MgIn2 [C2/c]
functional: PET-MAD-S 1.6 (machine-learned potential)
remark: doubtful; without LO-TO splitting
top zone-centre optical mode: 192 cm^-1